Calculated properties

Crystal  Space group  System  Theory  Remark  Result
N3Ta4  I4/mmm  Ti interstitial migration, vacancy-ordered B1 superstructure  optB86b-vdW on r2SCAN geometries  not checked against measurements  migration barrier (within the (001) plane) 2.50 eV; migration barrier (in all three dimensions) 2.68 eV; solution energy at the highest saddle (against bulk Ti) 8.99 eV
initially bare Ir(100), after adsorbing 10.2 N per nm²  -  reaction NH3(g) → N(surface) + 3/2 H2(g), 1.18 nm² cell  RPBE//r2SCAN+rVV10  r2SCAN+rVV10 missed its lab check; a rebuilt layer, which a real surface needn't reach  mean reaction energy (from zero up to this coverage) 1.34 eV
4H-SiC  P63mc  Pt on Si's site, 4H polytype, charge 0, spin 1, on the hexagonal site of Si, about Cs symmetry, nucleus: Si with 4 C at 1.85 to 1.89 Å, 3.13 Å from the atom with the most spin, mean of 2 alike  PBEsol on HSE06 geometries  the ground state is unsure  net spin on the atom (in its Voronoi cell) 0.030 electrons
amorphous indium gallium zinc oxide with an atomic ratio of In:Ga:Zn = 5:1:3  -  In atom (bonded to 5 O; 2.75 Å from the defect) at interstitial H (charge +1; as a hydroxyl; nearest metals Zn at 2.3 Å, Zn at 2.4 Å, Zn at 2.6 Å, In at 2.8 Å and Zn at 3.0 Å)  r2SCAN  such values missed their lab check, which had only other elements; a learned potential made the glass  quadrupole coupling C_Q of ¹¹⁵In 185 MHz; field-gradient asymmetry η 0.76
B-Nb2O5  -  N at an interstitial site  DD-RSH-CAM  a lower state may be missing; this method missed its lab check  transition level above valence band (0/-1) 3.71 eV; transition level below conduction band (0/-1) 1.11 eV; transition level above valence band (-1/-3) 4.45 eV; transition level below conduction band (-1/-3) 0.37 eV
O13Sn4Sr5  Cmc21  -  r2SCAN+rVV10  this method missed its lab check  computed band gap 2.9 eV
surface-hydroxylated m-ZrO2(-111) (4.5 OH_br/nm²)  -  surface Zr atom (bonded to 6 O; 1.2 Å below the adsorbate-free surface's top heavy atom) beside the adsorbed product of the step O-H* + (O)2Zr(C5H5)(NMe2)* → (O)3Zr(C5H5)* + HNMe2 (earlier: ZrCp(NMe2)3 binds at O-H and loses NMe2 as HNMe2, then the grafted group loses NMe2 as HNMe2 to another O-H), θ = 0.75 nm⁻²  r2SCAN+rVV10  the product may have lower forms  shortest bond length Zr-O 2.03 Å; longest bond length Zr-O 2.32 Å
Ge-doped polar orthorhombic Hf0.75Zr0.25O2 (Pca2₁) with Ge on 3.12% of cation sites  -  zero stress, single Hf23Zr8GeO64 SQS cell, homogeneous polarization switching with polar and spacer layers interchanged  r2SCAN+rVV10  another path to the same state is lower  volume per cation site (at the transition state) 35.23 Å³; computed band gap (at the transition state) 4.8 eV